DFT results

We ran GAM on a neutral Rh-on-Ga antisite defect (site 3 of 3) in Ca2Rh3NiGa4 in #115 (30-atom simulation cell) and found that its electronic density of states near the Fermi level (within about 0.4 eV) is 0.505 states/eV per atom.